a single Ir adatom at a B step (with a triangular microfacet), with Ti in every second site of its edge, of Ir(111) by r²SCAN+rVV10 (remark: this method missed its lab check on barriers; the adatom is metastable, as it's lower once it enters or rearranges the surface; the added element's arrangement is assumed) => descent saddle-point energy for the exchange mechanism, relative to the upper-edge adsorption site 0.197 eV, Ehrlich–Schwoebel barrier for exchange (step-descent saddle energy minus terrace saddle energy) -0.665 eV